DFT results

diamond cubic silicon, Au–Sn complex (Au_Si–Sn_Si), total magnetic moment 1 μB for q = 0 and 0 μB for q = -1 by HSE06 + one-dimensional multiphonon theory (remark: such values missed their lab check badly, and real capture can be far faster) -> direct MPE electron capture cross section at 300 K (initial charge 0) 3.4e-17 cm², direct MPE electron capture cross section at 150 K (initial charge 0) 2.5e-18 cm², direct MPE electron capture cross section at 450 K (initial charge 0) 1.1e-16 cm², electron trapping coefficient at 300 K via direct multiphonon emission, trap charge state 0 prior to capture 7.1e-10 cm³/s, Ea of the electron capture cross section around 300 K, defect initially in charge state 0 0.09 eV
zincblende indium(III) phosphide [F-43m], substitutional Sb impurity at the In site, total magnetic moment 0 μB for q = +2 and 1 μB for q = +1 by r2SCAN + one-dimensional multiphonon theory with HSE06 coupling (remark: from an extrapolated curve; such values missed their lab check badly, and real capture can be far faster) -> direct MPE electron capture cross section at 300 K (initial charge +2) 2.4e-13 cm²
β-gallia, F–vacancy complex (F_O–Va_Ga), with the Ga site 4-coordinated by O (⟨d⟩ = 1.84 Å) and the O site 3-coordinated by Ga (⟨d⟩ = 1.91 Å), net spin moment 2 μ_B at q = 0, 1 μ_B at q = -1 by HSE06 + one-dimensional multiphonon theory (remark: the carrier changes its orbital on the way; from an extrapolated curve; other routes probably dominate; such values missed their lab check badly, and real capture can be far faster) -> direct MPE electron capture cross section at 300 K (initial charge 0) 2.5e-23 cm², direct MPE electron capture cross section at 150 K (initial charge 0) 3.7e-24 cm², direct MPE electron capture cross section at 450 K (initial charge 0) 1.4e-22 cm², electron trapping coefficient at 300 K via direct multiphonon emission, trap charge state 0 prior to capture 5.6e-16 cm³/s, Ea of the electron capture cross section around 300 K, defect initially in charge state 0 0.10 eV
monoclinic hafnium dioxide [P21/c], Si–Si complex (Si_Hf–Si_Hf), total magnetic moment 0 μB for q = 0 and 1 μB for q = -1 by r2SCAN + one-dimensional multiphonon theory with HSE06 coupling (remark: one charge is never the lowest (negative U); one vibration describes it poorly; from an extrapolated curve; such values missed their lab check badly, and real capture can be far faster) -> direct MPE electron capture cross section at 300 K (initial charge 0) 2.4e-24 cm²
monoclinic IGZO (InGaZnO4) [P2/m], Mg–N complex (Mg_Zn–N_O), cation-ordered structure, O site coordinated by 2 Ga + 2 Zn, average distance 1.99 Å, total magnetic moment 1 μB for q = +2 and 0 μB for q = +1, metastable configuration for q = +1 by HISS + one-dimensional multiphonon theory with HSE06 coupling (remark: one charge is never the lowest (negative U); the pair isn't bound at some charges; such values missed their lab check badly, and real capture can be far faster) -> σp (direct multiphonon, 300 K, q = +1) 7.8e-20 cm²
zinc-blende ZnS [F-43m], Ge on Zn's site, net spin 0 μB at charge +2 and 1 μB at charge +1 by HSE06 + one-dimensional multiphonon theory (remark: from an extrapolated curve; other routes probably dominate; such values missed their lab check badly, and real capture can be far faster) -> direct MPE electron capture cross section at 300 K (initial charge +2) 7.1e-16 cm², direct MPE electron capture cross section at 150 K (initial charge +2) 1.6e-16 cm², direct MPE electron capture cross section at 450 K (initial charge +2) 2.5e-15 cm², electron trapping coefficient at 300 K via direct multiphonon emission, trap charge state +2 prior to capture 1.9e-08 cm³/s, Ea of the electron capture cross section around 300 K, defect initially in charge state +2 0.08 eV
bixbyite indium sesquioxide, substitutional Rh impurity at the In site, 6-fold O-coordinated In site, mean distance 2.18 Å, total magnetic moment 1 μB for q = +1 and 0 μB for q = 0 by r2SCAN + one-dimensional multiphonon theory with HSE06 coupling (remark: other routes probably dominate; such values missed their lab check badly, and real capture can be far faster) -> direct MPE electron capture cross section at 300 K (initial charge +1) 6.7e-16 cm²
ordered Hf0.5Zr0.5O2 [Pc], substitutional Y impurity at the Zr site, total magnetic moment 2 μB for q = +1 and 1 μB for q = 0 by DD-r2SCAN + one-dimensional multiphonon theory with HSE06 coupling (remark: the same atoms are lower as another defect; the host also self-traps holes; from an extrapolated curve; near or past the s-wave limit, so it only shows fast capture; such values missed their lab check badly, and real capture can be far faster) -> σp (direct multiphonon, 300 K, q = 0) 2.2e-14 cm²
rutile stannic oxide, substitutional Zn impurity at the Sn site, total magnetic moment 2 μB for q = 0 and 1 μB for q = -1 by HSE06 + one-dimensional multiphonon theory (remark: the same atoms are lower as another defect; the carrier changes its orbital on the way; from an extrapolated curve; near or past the s-wave limit, so it only shows fast capture; such values missed their lab check badly, and real capture can be far faster) -> σp (direct multiphonon, 300 K, q = -1) 2.7e-13 cm², σp (direct multiphonon, 150 K, q = -1) 6.3e-13 cm², σp (direct multiphonon, 450 K, q = -1) 1.6e-13 cm², nonradiative hole capture coefficient at 300 K, direct multiphonon emission, for a centre initially in charge state -1 2.7e-06 cm³/s, apparent activation energy Eσ for hole capture at charge -1, from the cross-section near 300 K -0.03 eV
tetragonal SrTiO3 [I4/mcm], Os on Ti's site, net spin 3 μB at charge +1 and 2 μB at charge 0 by HSE06 + one-dimensional multiphonon theory (remark: the carrier changes its orbital on the way; depends on the cell's size; may include a distortion of the host itself; other routes probably dominate; such values missed their lab check badly, and real capture can be far faster) -> σp (direct multiphonon, 300 K, q = 0) 7e-23 cm², σp (direct multiphonon, 150 K, q = 0) 2.2e-23 cm², σp (direct multiphonon, 450 K, q = 0) 3.9e-22 cm², nonradiative hole capture coefficient at 300 K, direct multiphonon emission, for a centre initially in charge state 0 4.6e-16 cm³/s, apparent activation energy Eσ for hole capture at charge 0, from the cross-section near 300 K 0.09 eV
wurtzite aluminum nitride [P63mc], Ga–vacancy complex (Ga_Al–Va_N), total magnetic moment 1 μB for q = +2 and 0 μB for q = +1 by r2SCAN + one-dimensional multiphonon theory with HSE06 coupling (remark: other routes probably dominate; such values missed their lab check badly, and real capture can be far faster) -> σp (direct multiphonon, 300 K, q = +1) 3.5e-22 cm²
4H-silicon carbide [P63mc], Al–F complex (Al_Si–F_i), h configuration on the Si sublattice, M(q = -1) = 1 μ_B, M(q = -2) = 0 μ_B by DD-r2SCAN + one-dimensional multiphonon theory with HSE06 coupling (remark: one charge is never the lowest (negative U); the pair isn't bound at some charges; such values missed their lab check badly, and real capture can be far faster) -> direct MPE electron capture cross section at 300 K (initial charge -1) 6.9e-20 cm²
A-type lanthanum(III) oxide, substitutional Bi impurity at the La site, total magnetic moment 0 μB for q = +2 and 1 μB for q = +1 by HISS + one-dimensional multiphonon theory with HSE06 coupling (remark: one charge is never the lowest (negative U); one vibration describes it poorly; the host also self-traps holes; such values missed their lab check badly, and real capture can be far faster) -> σp (direct multiphonon, 300 K, q = +1) 8e-17 cm²
wurtzite GaN [P63mc], Li on Ga's site next to Zn on Ga's site, net spin 1 μB at charge -2 and 0 μB at charge -3 by r2SCAN + one-dimensional multiphonon theory with HSE06 coupling (remark: the pair isn't bound at some charges; other routes probably dominate; depends on where the coupling is taken; such values missed their lab check badly, and real capture can be far faster) -> direct MPE electron capture cross section at 300 K (initial charge -2) 4.3e-20 cm²
beta-silicon nitride, C–Ti complex (C_Si–Ti_Si), spin state with total moment 1 μB for defect charge -1 and 0 μB for defect charge -2, metastable form of the defect at charge -1 by r2SCAN + one-dimensional multiphonon theory with HSE06 coupling (remark: the spin is unsure; depends on where the coupling is taken; such values missed their lab check badly, and real capture can be far faster) -> direct MPE electron capture cross section at 300 K (initial charge -1) 1.8e-18 cm²
m-zirconium oxide, substitutional vanadium impurity at the Zr site, total magnetic moment 0 μB for q = +1 and 1 μB for q = 0 by HSE06 + one-dimensional multiphonon theory (remark: from an extrapolated curve; other routes probably dominate; such values missed their lab check badly, and real capture can be far faster) -> direct MPE electron capture cross section at 300 K (initial charge +1) 2.3e-24 cm², direct MPE electron capture cross section at 450 K (initial charge +1) 2.4e-23 cm², electron trapping coefficient at 300 K via direct multiphonon emission, trap charge state +1 prior to capture 1.5e-17 cm³/s, Ea of the electron capture cross section around 300 K, defect initially in charge state +1 0.12 eV
α-quartz SiO2 [P3221], Al on Si's site next to interstitial H, net spin 1 μB at charge +1 and 0 μB at charge 0 by HSE06 + one-dimensional multiphonon theory (remark: from an extrapolated curve; such values missed their lab check badly, and real capture can be far faster) -> σp (direct multiphonon, 300 K, q = 0) 1.3e-16 cm², σp (direct multiphonon, 150 K, q = 0) 3.7e-17 cm², σp (direct multiphonon, 450 K, q = 0) 2.8e-16 cm², nonradiative hole capture coefficient at 300 K, direct multiphonon emission, for a centre initially in charge state 0 7.6e-10 cm³/s, apparent activation energy Eσ for hole capture at charge 0, from the cross-section near 300 K 0.05 eV
zinc-blende GaSb [F-43m], Sb on Ga's site, net spin 0 μB at charge +2 and 1 μB at charge +1 by r2SCAN + one-dimensional multiphonon theory with HSE06 coupling (remark: other routes probably dominate; depends on where the coupling is taken; such values missed their lab check badly, and real capture can be far faster) -> σp (direct multiphonon, 300 K, q = +1) 1.4e-17 cm²
zinc-blende SiGe [F-43m], Au on Si's site, an ordered alloy, net spin 0 μB at charge -1 and 1 μB at charge -2 by HISS + one-dimensional multiphonon theory with HSE06 coupling (remark: the spin is unsure; the same atoms are lower as another defect; such values missed their lab check badly, and real capture can be far faster) -> direct MPE electron capture cross section at 300 K (initial charge -1) 1.9e-17 cm²
cubic yttrium(III) oxide, substitutional Si impurity at the Y site, 6-fold O-coordinated Y site, mean distance 2.28 Å, total magnetic moment 1 μB for q = +2 and 0 μB for q = +1 by r2SCAN + one-dimensional multiphonon theory with HSE06 coupling (remark: the host also self-traps holes; from an extrapolated curve; such values missed their lab check badly, and real capture can be far faster) -> σp (direct multiphonon, 300 K, q = +1) 2.8e-22 cm²
α-Al2O3 [R-3c], Si on Al's site next to interstitial H, net spin 0 μB at charge 0 and 1 μB at charge -1 by DD-r2SCAN + one-dimensional multiphonon theory with HSE06 coupling (remark: from an extrapolated curve; such values missed their lab check badly, and real capture can be far faster) -> direct MPE electron capture cross section at 300 K (initial charge 0) 2e-14 cm²
C [Fd-3m], Be on C's site next to O on C's site, net spin 1 μB at charge +1 and 0 μB at charge 0 by DD-r2SCAN + one-dimensional multiphonon theory with HSE06 coupling (remark: from an extrapolated curve; such values missed their lab check badly, and real capture can be far faster) -> σp (direct multiphonon, 300 K, q = 0) 2e-14 cm²
zincblende cadmium telluride [F-43m], H interstitial, total magnetic moment 1 μB for q = 0 and 0 μB for q = -1 by DD-r2SCAN + one-dimensional multiphonon theory with HSE06 coupling (remark: one charge is never the lowest (negative U); one vibration describes it poorly; such values missed their lab check badly, and real capture can be far faster) -> direct MPE electron capture cross section at 300 K (initial charge 0) 1.8e-24 cm²
wurtzite ZnO [P63mc], Ni on Zn's site, net spin 3 μB at charge +1 and 2 μB at charge 0 by DD-r2SCAN + one-dimensional multiphonon theory with HSE06 coupling (remark: from an extrapolated curve; such values missed their lab check badly, and real capture can be far faster) -> σp (direct multiphonon, 300 K, q = 0) 2.5e-15 cm²